Calculations on an F atom (bonded to Si, and to Al of the surface) of intact adsorbed SiMe3F on a-Al2O3 (7.2 OH/nm²) (adsorbed at a surface density of 0.90 × 10¹⁴ per cm²) with r2SCAN ΔSCF on r2SCAN+rVV10 geometries (remark: not checked against measurements; one small patch, and a learned potential made the glass; the surface is metastable, as it has a lower form) yield a core-level F 1s binding-energy shift (relative to F bonded to Si in gaseous SiMe3F) of 0.84 eV, an initial-state part of the F 1s shift (relative to F bonded to Si in gaseous SiMe3F) of 1.99 eV and a final-state (screening) part of the F 1s shift (relative to F bonded to Si in gaseous SiMe3F) of -1.15 eV.

With RPBE//rev-vdW-DF2, we obtain for the reaction Mo(N(CH3)2)2* + H* → Mo(N(CH3)2)* + HN(CH3)2* on Si-terminated Mo3Si(110) (remark: this method puts whole depositions too far uphill) a reaction energy (each species adsorbed separately) of -0.14 eV.

With harmonic transition-state theory on RPBE//rev-vdW-DF2, we obtain for CH3N(CH3)CHC(CH3)(O)O(a) → CH3N(CH)CH3(a) + CH3C(O)O(a) on the copper (111) surface a log10 of the forward rate constant in s⁻¹ (200 °C) of 9.2, a log10 of the forward rate constant in s⁻¹ (300 °C) of 9.9, a log10 of the forward rate constant in s⁻¹ (400 °C) of 10.4 and a log10 of the backward rate constant in s⁻¹ (300 °C, per site at unit coverages) of -1.6.

Calculations on a Ga atom (bonded to 4 O; 3.80 Å from the defect) at interstitial H (charge -1; as a hydroxyl; nearest metals Zn at 2.6 Å, In at 2.6 Å, In at 2.7 Å, Ga at 3.0 Å and In at 3.4 Å) in amorphous InGaZnO4 (cooled at 270 K/ps) with r2SCAN (remark: such values missed their lab check; a learned potential made the glass; metals trap two of the electrons, and in HSE06 such forms are almost never as stable as charge +1) yield a quadrupole coupling C_Q of ⁷¹Ga of -15.4 MHz and a field-gradient asymmetry η of 0.29.

With r2SCAN, we obtain for Pca2₁ HfO2 with Zr on 50% of cation sites, the dopants filling neighbouring cation planes one after another along b (no external stress, supercell composition Hf16Zr16O64) (remark: not checked against measurements) a Hill bulk modulus of 214 GPa and a Hill shear modulus of 113 GPa.

Calculations on monoclinic (P21/c) HfO2 (clamped to the polar phase's (001) plane at -2% biaxial strain, in its own lowest orientation) with PBEsol (remark: not checked against measurements) yield a shortest edge of the pseudocubic cell of 4.917 Å, a middle edge of the pseudocubic cell of 5.124 Å and a longest edge of the pseudocubic cell of 5.345 Å.

Calculations on an O vacancy with added F near the interface of SiO2 on the polar faces of GaN (0.7 Å into the amorphous SiO2 from interface 1, the Ga face, (0001), of GaN against SiO2) with r2SCAN (remark: one site in one model; not checked against measurements) yield a passivation reaction energy (negative if exothermic) exchanging atoms with F2 molecules (Fermi level at mid-gap of GaN) of -5.71 eV and a passivation reaction energy (negative if exothermic) from HF, releasing 1/2 H2 (Fermi level at mid-gap of GaN) of -2.89 eV.

With transition-state theory on rev-vdW-DF2//r2SCAN+rVV10, we obtain for the reaction [C2H3O2]* + HfCp2Me2 → Me* + [C2H3O2]Hf(C5H5)2Me (HfCp2Me2 = bis(cyclopentadienyl)dimethylhafnium) at a full inhibitor layer of acetic acid (bound by AcOH + NH2* → C2H3O2* + NH3; 4.3 per nm²) on amorphous Si3N4 surface with 4.3 NH2 nm⁻² and 4.3 NH nm⁻² (in-plane cell area 1.16 nm², pressure of the gas 10 Pa) (remark: not checked against measurements; from a constrained structure, not a true saddle; its edge-sharing tetrahedra may be unusually reactive; one patch of a glass that a learned potential made; other bonds change too; the slab has a lower form; the true top may be higher; with estimated vibrations) a log10 of the net rate per site in s⁻¹, ignoring competing reactions (150 °C) of -24.8, a log10 of the net rate per site in s⁻¹, ignoring competing reactions (250 °C) of -20.6 and a log10 of the net rate per site in s⁻¹, ignoring competing reactions (350 °C) of -17.8.

With RPBE//rev-vdW-DF2, we obtain for the reaction Rh(CH3CH(CH2)CH3)(CO)2* → Rh(CH3C(CH2)CH3)(CO)2* + H* on Al/Rh-terminated RhAl(110) (remark: this method puts whole depositions too far uphill) a reaction energy (each species adsorbed separately) of -0.71 eV.

Calculations on the Mg recoil in cubic magnesium oxide (MgO) (Fm-3m, cubic) (single 81 eV recoil along [-1 -0.15 0.14] in a 184-atom cell at 0 K, 6-fold O coordination, launched 12° from the vector to a bonded neighbour, initial line of flight passing 0.4 Å from the O atom 2.0 Å ahead) with r2SCAN molecular dynamics yield a potential energy over the perfect crystal's (at 386.69 fs) of 19.83 eV and a potential energy over the perfect crystal's (at 577.93 fs) of 15.70 eV.

Calculations on regular Ga–O bond near the interface between amorphous InGaZnO4 and amorphous Al2O3 on top of it (2.3 Å into the amorphous InGaZnO4 from interface 1, total charge 0, reaction: among the atoms of Ga-O + H2, a step that breaks Ga-O, In-O, In-O, In-O, Zn-O, Zn-O, Zn-O, O-Al and H-H and forms In-O, In-O, Zn-O, Zn-H, Zn-O, O-H and O-Al) with RPBE (remark: one path at one site in one model; a more direct path may be much lower; may include a change elsewhere in the stack; not checked against measurements) yield a forward barrier of 1.07 eV and a reverse barrier of 0.15 eV.

With r2SCAN on PBEsol geometries, we obtain for TiSi (amorphous) (quenched from the melt) (remark: a learned potential made the glass) a rough share of the projected density of states at the Fermi level (on Ti) of 92 % and a rough share of the projected density of states at the Fermi level (on Si) of 8 %.